First-principles data

monoclinic ZrO2 [P21/c, #14], As_{O}, 3-fold Zr-coordinated O site, mean distance 2.09 Å, total magnetic moment 0 μB for q = +5 and 1 μB for q = +4, metastable configuration for q = +4
functional: HSE06
remark: it has rearranged away from the named sites; one charge is never the lowest (negative U); such values missed their lab check
emission width at 0 K (electron capture at charge +5): 0.47 eV

H-covered Ge(001)-2×1, reaction Si2H6(g) + H* → SiH3* + SiH4(g) (exchange with a surface group; the molecule's Si atom gives one of its own H atoms to the leaving group, and takes the surface's) at a surface Sn atom next to Ge, 2.56 nm² cell
functional: ωB97M-V//r²SCAN+rVV10
remark: not checked against measurements
adsorption energy before reaction (negative if bound): -0.47 eV
reaction energy (from the separated reactants to the separated products): -0.51 eV
reaction energy (from the separated reactants to the adsorbed products, before desorption): -0.75 eV
desorption energy of the gaseous product: 0.25 eV

InGaZnO4 [P2/m], Li on Zn's site next to interstitial F, with its cations ordered, net spin 2 μB at charge 0 and 1 μB at charge -1
functional: r2SCAN
remark: the same atoms are lower as another defect; such energies were too low in their lab check
vertical emission energy if radiative (electron capture at charge 0): 0.87 eV
vertical photoionization energy (hole release from charge 0): 0.92 eV

rhombohedral AlLaO3, Ca_{La}–Ca_{La} complex, lowest-energy configuration for each charge state
functional: HSEsol
remark: rough, as the host's stress is far from linear; not checked against measurements
relaxation volume (charge 0): -0.4 Å³
slope of the formation energy with tensile biaxial strain in the (001) plane (charge 0): 66 meV/%
slope of the formation energy with tensile strain under uniaxial stress along [100] (charge 0, minimum over orientations): -51 meV/%
slope of the formation energy with tensile strain under uniaxial stress along [100] (charge 0, maximum over orientations): 90 meV/%

clean (111) surface of iridium, band of the bend of IrH bonded to 9 Ir and Si (the higher in wavenumber of 2 such; one mode per cell) at the reacting site before the step SiH2Cl* → SiH2* + Cl* (earlier: SiH2Cl2 dissociates at its bond to Cl), A_cell = 1.0 nm²
functional: r²SCAN+rVV10
remark: one H had left the Si atom beforehand, which the equation doesn't show
share of the named motion in the band: 80 %

reaction Hf(N(CH3)2)(NH2)(Cp)* → Hf(N(CH3)2)(Cp)* + NH2* on Hf/N-terminated HfN(100)
functional: harmonic transition-state theory on rev-vdW-DF2
remark: this method missed its lab check on barriers
log10 of the forward rate constant in s⁻¹ (200 °C): 1.6
log10 of the forward rate constant in s⁻¹ (300 °C): 3.7
log10 of the forward rate constant in s⁻¹ (400 °C): 5.1
log10 of the backward rate constant in s⁻¹ (300 °C, per site at unit coverages): 7.9

the aqueous cleavage of the Si-Si bond of SiH(OH)2-SiH3 (a cluster model of silicon) by HF with H3O⁺, 3 further explicit waters, etchant at 1 mol/L, its parts already together, associative path
functional: ωB97M-V/SMD//B3LYP-D4
remark: this method missed its lab check; the change with temperature is unreliable
Gibbs energy barrier at 80 °C (largest rise from the reactants or any minimum reached first): 107.8 kJ/mol
log10 of the Eyring rate per bond in s⁻¹ (80 °C, 1 mol/L of preassociated etchant): -3.1

Au/InAs(110) (single adatom, bare surface)
functional: rev-vdW-DF2
remark: the same calculation in r2SCAN+rVV10 missed its lab check on barriers; the adatom is metastable, as it's lower once it enters or rearranges the surface; the saddle lies beneath the surface
hopping diffusion barrier in the second easiest direction: 0.748 eV